First-principles data

trigonal In3GaAl2Sb6 (P3m1, trigonal), neutral V_In center (site 1 of 3), 36-atom supercell, referenced to the pure elements / SevenNet-l3i5 (machine-learned potential) / E_f: 0.96 eV